Simulation summary

compound, symmetry, case, functional, result
Pd₂SrSb, Pmmn, -, vdW-DF-C09, N(E) within ~0.4 eV of EF 0.441 states/eV per atom
Al₈CoRu₇, Cmmm, "substitutional Fe on the Ru site (site 1 of 4), 1-in-14 replacement", DFT-PBEsol, N(E) within ~0.4 eV of EF 0.743 states/eV per atom; spin polarization near EF -8.11 %; maximum spin magnetic moment on a single atom 1.902 μB
La₂Te₅, Cmcm, -, rMS-RPBEl, N(E) within ~0.4 eV of EF 0.227 states/eV per atom
Pd₄FeTi, Cmmm, -, DFT-PBEsol, N(E) within ~0.4 eV of EF 0.765 states/eV per atom; spin polarization near EF -42.28 %; maximum spin magnetic moment on a single atom 2.644 μB
Y3ScIr4, P4/mmm, "neutral Ir-on-Sc antisite, 32-atom cell", DFT-HSE06, N(E) within ~0.4 eV of EF 0.346 states/eV per atom
Pt6Zn8Al, R-3, "neutral H interstitial, 30-atom cell", HISS, N(E) within ~0.4 eV of EF 0.299 states/eV per atom
Ga₄Ir₂Fe, C2/m, -, HISS, N(E) within ~0.4 eV of EF 0.227 states/eV per atom; spin polarization near EF -24.90 %; maximum spin magnetic moment on a single atom 3.131 μB
Sc2Zn3In3, Pmmm, -, DFT-PBEsol, N(E) within ~0.4 eV of EF 0.471 states/eV per atom; G_Hill 47.32 GPa; VRH-averaged elastic modulus E 118.3 GPa; Hill-averaged Poisson ratio 0.250
VLiRb₂Br₆, P3̄m1, "neutral native Li interstitial, 30-atom host supercell", DFT (LDA), N(E) within ~0.4 eV of EF 0.378 states/eV per atom; spin polarization near EF 100 %; total spin moment per cell 7 μB; maximum spin magnetic moment on a single atom 2.333 μB
Pd5Sn2, Ibam, -, DFT-r2SCAN, N(E) within ~0.4 eV of EF 0.364 states/eV per atom
La₈SiBi₅, I4̄, "neutral antisite Si on the Bi sublattice (site 2 of 2), 28-atom host supercell", DFT-PBEsol, N(E) within ~0.4 eV of EF 0.877 states/eV per atom
Ir₃HfB₄, P3̄, -, HISS, N(E) within ~0.4 eV of EF 0.191 states/eV per atom